Calculated properties

GGA-PBEsol gives a 3-atom Mn cluster on β-Si3N4(10-10) with 4.5 NH2 and 4.5 NH per nm² (lowest form found, unreacted with the surface) (remark: the same calculation in r2SCAN+rVV10 missed its lab check; may include a change of the surface itself) an Eb/n relative to isolated adatoms (positive = attractive) of 1.00 eV, a ΔE for detaching one adatom to infinite separation on the surface of 1.98 eV and a binding energy per atom relative to free atoms (positive = bound) of 1.68 eV.
rev-vdW-DF2 gives a 6-atom Mn cluster on hydroxylated monoclinic HfO2(-111), with 2.3 terminal OH and 2.3 bridging OH per nm² (lowest form found, unreacted with the surface) (remark: the same calculation in r2SCAN+rVV10 missed its lab check; rests on an intact structure that is metastable against reacting with the surface; a cluster changed between flat and heaped in this method; the flat form isn't level) an Eb/n relative to isolated adatoms (positive = attractive) of 1.09 eV, a ΔE for detaching one adatom to infinite separation on the surface of 1.69 eV, a binding energy per atom relative to free atoms (positive = bound) of 2.17 eV and an E_frag (3 + 3 atoms, fragments adsorbed) of 2.59 eV.
r²SCAN+rVV10 gives an adsorbed rhodium cluster of 6 atoms on clean RuO₂(110) (lowest form found, unreacted with the surface) (remark: this method missed its lab check; the intact adatom is only metastable; the slab's magnetism may be an artefact) an Eb/n relative to isolated adatoms (positive = attractive) of 1.12 eV and a ΔE for detaching one adatom to infinite separation on the surface of 0.89 eV.
r²SCAN+rVV10 predicts that Mg_3/1T-SnS₂ (monolayer) (lowest form found, including any reaction with the surface) (remark: this method missed its lab check; it reacts with the surface, and a lower structure may well be missing) has an Eb/n relative to isolated adatoms (positive = attractive) of 0.73 eV, a formation energy per atom with respect to bulk metal of -1.27 eV and a binding energy per atom relative to free atoms (positive = bound) of 3.08 eV.
HSE06+D3(BJ)//r²SCAN+rVV10 gives Ir2 supported on H-capped Si(111), with a single H atom per top-layer Si atom (lowest form found, including any reaction with the surface) (remark: the same calculation in r2SCAN+rVV10 missed its lab check; an atom lies within the surface; it reacts with the surface, and a lower structure may well be missing) an Eb/n relative to isolated adatoms (positive = attractive) of 0.63 eV.
r²SCAN+rVV10 gives a 2-atom Au cluster on monolayer MoSe2 (lowest form found, unreacted with the surface) (remark: this method missed its lab check) an Eb/n relative to isolated adatoms (positive = attractive) of 0.92 eV, a ΔE for detaching one adatom to infinite separation on the surface of 1.84 eV, a formation energy per atom with respect to bulk metal of 1.86 eV and a binding energy per atom relative to free atoms (positive = bound) of 1.96 eV.
HSE06+D3(BJ)//r²SCAN+rVV10 predicts that a 4-atom W cluster on the bare m-ZrO₂(1̄11) surface (lowest form found, unreacted with the surface) (remark: the same calculation in r2SCAN+rVV10 missed its lab check; rests on an intact structure that is metastable against reacting with the surface) has an Eb/n relative to isolated adatoms (positive = attractive) of 2.61 eV and an E_frag (2 + 2 atoms, fragments adsorbed) of 4.79 eV.
r²SCAN+rVV10 gives Mn ad-cluster of 6 atoms on Al(111) (lowest form found, unreacted with the surface) (remark: this method missed its lab check; a larger cell may hold a lower, longer shape; rests on an intact structure that is metastable against reacting with the surface) an Eb/n relative to isolated adatoms (positive = attractive) of 0.57 eV, a ΔE for detaching one adatom to infinite separation on the surface of 0.75 eV, a binding energy per atom relative to free atoms (positive = bound) of 2.71 eV, an E_frag (4 + 2 atoms, fragments adsorbed) of 1.05 eV and an E_frag (3 + 3 atoms, fragments adsorbed) of 0.89 eV.
rev-vdW-DF2 gives an adsorbed iron cluster of 2 atoms on clean GaAs(110) (lowest form found, unreacted with the surface) (remark: the same calculation in r2SCAN+rVV10 missed its lab check; an atom lies within the surface; rests on an intact structure that is metastable against reacting with the surface; the flat form isn't level) an Eb/n relative to isolated adatoms (positive = attractive) of 0.38 eV, a ΔE for detaching one adatom to infinite separation on the surface of 0.76 eV, a formation energy per atom with respect to bulk metal of 1.75 eV and a binding energy per atom relative to free atoms (positive = bound) of 3.28 eV.
rev-vdW-DF2 gives Re_4 cluster on hydroxylated α-Al₂O₃(0001) with 15.3 bridging OH groups per nm² (lowest form found, unreacted with the surface) (remark: the same calculation in r2SCAN+rVV10 missed its lab check) an Eb/n relative to isolated adatoms (positive = attractive) of 3.47 eV, a formation energy per atom with respect to bulk metal of 4.01 eV, a binding energy per atom relative to free atoms (positive = bound) of 4.07 eV and an E_frag (2 + 2 atoms, fragments adsorbed) of 5.20 eV.
r²SCAN+rVV10 predicts that an adsorbed bismuth cluster of 4 atoms on clean RuAl(110) (lowest form found, unreacted with the surface) (remark: this method missed its lab check; the program warned about an electronic state; the slab's magnetism may be an artefact) has an Eb/n relative to isolated adatoms (positive = attractive) of 0.08 eV, a ΔE for detaching one adatom to infinite separation on the surface of 0.20 eV, a binding energy per atom relative to free atoms (positive = bound) of 3.94 eV and an E_frag (2 + 2 atoms, fragments adsorbed) of 0.22 eV.
HSE06+D3(BJ)//r²SCAN+rVV10 predicts that a 6-atom W cluster on bare monoclinic WO3(001) (lowest form found, unreacted with the surface) (remark: the same calculation in r2SCAN+rVV10 missed its lab check; may include a change of the surface itself; an atom lies within the surface; includes the cost of raising sunken adatoms to the surface; rests on an intact structure that is metastable against reacting with the surface) has an Eb/n relative to isolated adatoms (positive = attractive) of -0.06 eV.